DFT results

Si on C's site near the interface of SiO2 on the polar faces of 4H-SiC (model 3), 3.0 Å into the 4H-SiC from interface 2, the C face, (000-1), of 4H-SiC against SiO2, at a site bonded to 4 Si, Fermi level at the VBM of 4H-SiC, against Si and graphite by r2SCAN (remark: one site in one model; not checked against measurements) → ΔHf (q = +1) 3.95 eV, ΔHf (q = 0) 4.10 eV, ΔHf (q = -1) 6.78 eV